Calculated properties

formula  symmetry  case  functional  remark  result
Lu2 S2 Se1  C2/c, monoclinic  Cl substitutional on S (Cl$_{\mathrm{S}}$)  a hydrogen-like model (on r2SCAN+rVV10's band mass)  a hydrogen-like estimate  DD-RSH-CAM donor ionization energy 0.06 eV; DD-RSH-CAM depth of the defect's deepest level from the nearer band edge 0.06 eV
Ag1 B1 Cd2 S4  I$\bar{4}$2m, tetragonal  vacancy on the S sublattice (V$_{\mathrm{S}}$)  the study of a defect in DD-RSH-CAM (with r2SCAN's lattice and size correction)  -  DD-RSH-CAM donor ionization energy 1.64 eV; DD-RSH-CAM depth of the deepest anion vacancy defect level, measured from the nearer of the VBM and CBM 1.09 eV
I6 In2 Th1  P2$_1$/c, monoclinic  Te substitutional on I (Te$_{\mathrm{I}}$)  the study of a defect in DD-RSH-CAM (with r2SCAN+rVV10's lattice and size correction)  -  DD-RSH-CAM donor ionization energy 2.13 eV; E$_A$ − E$_{VBM}$ of the defect (DD-RSH-CAM) 1.29 eV; DD-RSH-CAM depth of the defect's deepest level from the nearer band edge 1.29 eV
La3 Se6 Y1  R$\bar{3}$, rhombohedral  Ca substitutional on La (Ca$_{\mathrm{La}}$)  the study of a defect in DD-RSH-CAM (with r2SCAN's lattice and size correction)  -  DD-RSH-CAM donor ionization energy 2.84 eV; E$_A$ − E$_{VBM}$ of the defect (DD-RSH-CAM) 0.83 eV; DD-RSH-CAM depth of the defect's deepest level from the nearer band edge 0.83 eV
PbHfS3  Pnma  S vacancy  a hydrogen-like model (on r2SCAN's band mass)  a hydrogen-like estimate  DD-RSH-CAM donor ionization energy 0.00 eV; DD-RSH-CAM depth of the defect's deepest level from the nearer band edge 0.01 eV
half-Heusler LiMgAs  -  Ge substitutional on As (Ge$_{\mathrm{As}}$)  the study of a defect in DD-RSH-CAM (with r2SCAN+rVV10's lattice and size correction)  -  DD-RSH-CAM donor ionization energy 1.81 eV; E$_A$ − E$_{VBM}$ of the defect (DD-RSH-CAM) 0.76 eV; DD-RSH-CAM depth of the defect's deepest level from the nearer band edge 0.76 eV
Ag1 Ba1 F1 Te1  P4/nmm, tetragonal  vacancy on the F sublattice (V$_{\mathrm{F}}$)  the study of a defect in DD-RSH-CAM (with r2SCAN+rVV10's lattice and size correction)  -  DD-RSH-CAM donor ionization energy 1.18 eV; E$_A$ − E$_{VBM}$ of the defect (DD-RSH-CAM) 3.01 eV; DD-RSH-CAM depth of the deepest anion vacancy defect level, measured from the nearer of the VBM and CBM 1.18 eV
Ge1 S4 Si1  I$\bar{4}$, tetragonal  interstitial H atom (H$_{\mathrm{i}}$)  the study of a defect in DD-RSH-CAM (with r2SCAN's lattice and size correction)  -  DD-RSH-CAM donor ionization energy 1.64 eV; E$_A$ − E$_{VBM}$ of the defect (DD-RSH-CAM) 2.93 eV; DD-RSH-CAM depth of the defect's deepest level from the nearer band edge 1.64 eV; DD-RSH-CAM formation energy of H_i⁺ at the VBM referenced to H$_2$ gas -0.97 eV